Compound; Space group; Functional; Square of the largest thickness-shear coupling factor k [%]; Maximum effective transverse piezoelectric coefficient e31,f [C m⁻²]; Maximum harvesting FOM (e31,f)²/(ε_0ε_r) [GPa]
Cu2In2SiS6; Cc, No. 9; r²SCAN; 3.4; 0.37; 1.3
ordered MgSe0.5S0.5; I-42d, No. 122; r²SCAN; 4.0; 0.27; 1.2
ordered Hf0.5Ti0.5O2; P2_12_12, No. 18; r²SCAN; 0.3; 0.54; 1.1
AgScSe2; P212121; r²SCAN; 0.4; 0.19; 0.18
Sr2AlVO5; Ima2, No. 46; r2SCAN+U and HSE06; 2.8; 0.59; 2.8
SrZnOSe; Cmc21; r²SCAN; 4.3; 0.43; 2.1
ordered Ga0.25Al0.75N; Cm, No. 8; r²SCAN; 4.5; 0.87; 8.7
Pb3Zr2TiO9; Cm, No. 8; r²SCAN; 58.9; 6.91; 57.2